{"compound": "Li3RaSb2", "space_group": "C2/m", "method": "r2SCAN+rVV10", "m_e*[001] [m0]": 0.25, "conduction-band effective mass along b [m0]": 0.53, "electron effective mass m* parallel to the reciprocal axis a* [m0]": 48}
{"compound": "Cr2KO8Sn", "space_group": "P1", "method": "r2SCAN+U", "volume per atom [Å³ per atom]": 15.2}
{"compound": "Ca2MgN", "space_group": "R-3m", "method": "r2SCAN", "L* value": 77, "colour parameter a*": 7, "CIELAB b*": 15, "colour coordinate C* (CIELAB)": 16}
{"compound": "GaZr6N4", "space_group": "Cmcm", "method": "r2SCAN", "orbital-resolved DOS at E_F for Ga 4s (eV⁻¹ per Ga atom)": 0.006, "orbital-resolved DOS at E_F for Ga 4p (eV⁻¹ per Ga atom)": 0.16, "orbital-resolved DOS at E_F for Zr 4d (eV⁻¹ per Zr atom)": 0.65, "orbital-resolved DOS at E_F for N 2p (eV⁻¹ per N atom)": 0.12}